First-principles data

Crystal & Symmetry & System & Method & Result \\
\hline
KSbS$_2$ & #15 & - & r2SCAN+rVV10 & shear elastic modulus 9 GPa; E-modulus 24 GPa \\
FeTa4S8 & P63/mmc & - & r²SCAN & E$_f$ -1.18 eV atom⁻¹ \\
Fe7Ti5O18 & P1 & - & r2SCAN+U & shear elastic modulus 71 GPa; E-modulus 189 GPa \\
L21 Ni$_2$FeAl & - & - & r2SCAN+DMFT at 600 K with a fixed double counting & magnetic-ion contribution to the states at the poorer edge of the DMFT gap (0 if there is no gap or a wide band sets it) 0.00 % \\
TaCo$_2$B$_2$ & #12 & - & r²SCAN & mean atomic volume 9.7 Å3/atom \\
UN$_2$ & #225 & - & r²SCAN & E$_f$ -1.56 eV atom⁻¹ \\
TaVO5 & Pnma & - & HSE & calculated smallest direct band-gap energy E$_g$,dir 3.57 eV \\
Sr$_3$Ni$_7$N$_4$ & #71 & j: 0.0, double counting: fixed, bands: pbesol, kelvin: 600 & PBEsol+DMFT at 600 K with J = 0 eV and a fixed double counting & magnetic-ion contribution to the states at the poorer edge of the DMFT gap (0 if there is no gap or a wide band sets it) 0.00 % \\
Ba$_4$GaSbO$_8$ & #65 & - & G₀W₀@HSE06 & minimum direct G0W0 band gap (HSE06 starting point) 5.22 eV; difference between the lowest direct and fundamental band gaps (E$_{dir}$ − E$_g$) from G₀W₀ on top of HSE06 0.00 eV \\
Zr$_8$Ru$_3$Zn & #89 & - & r²SCAN & ρ$_{calc}$ 7.52 g cm⁻³; decomposition energy (negative if stable) 90 meV/atom; atomisation energy per atom 5.81 eV atom⁻¹; total DOS at the Fermi energy 0.99 per eV per atom \\
CsCl-type MgAu(111) slab & - & - & r²SCAN & surface energy 1.06 J/m^2 \\
Ni3Zn & I4/mmm & - & OFR2 & ρ$_{calc}$ 9.21 g cm⁻³; total DOS at the Fermi energy 1.20 per eV per atom \\
Li$_3$TbTe$_3$ & #148 & - & r2SCAN+rVV10 & bulk modulus K 31 GPa \\
SrP$_2$ & #33 & - & r²SCAN & E$_f$ -0.86 eV atom⁻¹ \\
MnGa$_3$ & #136 & - & r²SCAN & magnetic moment enhancement for a volume increase of 1% 2.66 % \\
HfCo2Si2 & I4/mmm & - & r²SCAN & bulk modulus K 207 GPa \\